Computed values

Within r2SCAN meta-GGA, LaRhCuGa2 (space group P4/nmm) is found to have an average net Bader charge per La atom of 1.58 e, an average net Bader charge per Rh atom of -1.16 e, an average net Bader charge per Cu atom of -0.43 e and an average net Bader charge per Ga atom of 0.01 e.

orthorhombic MnNa$_3$As$_2$ (space group Ibam) was studied in r2SCAN meta-GGA, where its average net Bader charge per Na atom equals 0.81 e, its average net Bader charge per Mn atom equals 0.78 e and its average net Bader charge per As atom equals -1.60 e.

monoclinic AcLaRb$_2$Se$_4$ (space group P2/m) was studied in r²SCAN+rVV10, where its average net Bader charge per Rb atom equals 0.79 e, its average net Bader charge per La atom equals 1.87 e, its average net Bader charge per Ac atom equals 2.00 e and its average net Bader charge per Se atom equals -1.36 e.

monoclinic ScCd$_2$NaCl$_8$ (space group P2/m) was studied in r²SCAN+rVV10, where its average net Bader charge per Na atom equals 0.88 e, its average net Bader charge per Cd atom equals 1.25 e, its average net Bader charge per Sc atom equals 2.03 e and its average net Bader charge per Cl atom equals -0.68 e.